{"formula": "Li2TcO3", "sg": "C2/c", "xc": "r2SCAN meta-GGA", "cell volume per atom [Å³/atom]": 8.9}